Calculated properties

Crystal  Space group  System  Method  Remark  Workfunction [eV]
TiAl2  Pmmn  (010) surface, 3.7 Å film  DFT (PBEsol)  -  3.85
Ca₂Rh₂Sb(100) slab  C2/c, No. 15  14.4 Å film  hybrid DFT (HSE06)  -  3.24
ZrNbAlC(101̄0) slab  P3̄m1, No. 164  8.3 Å film  hybrid DFT (HSE06)  -  3.90
AgCoCl₃  -  V_Co⁰ in a sheet, 20-atom cell  DFT (r2SCAN)  not the ground state; doubtful  6.59
Hf₆CN₂(112̄0) slab  P3̄1m, No. 162  11.1 Å film  r2SCAN+SOC  -  3.39
Rh6Al2B  Fm-3m  (111) surface, 18.0 Å film  DFT (PBEsol)  -  5.02
RbKAu2  Amm2  (010) surface, 7.0 Å film  DFT (r2SCAN)  doubtful: the cells may differ in a second way, such as a distortion that only some of them made, so their differences needn't come from the stated change  2.77
TaCoCuAl  F-43m  (110) surface, 10.5 Å film  WC  -  4.57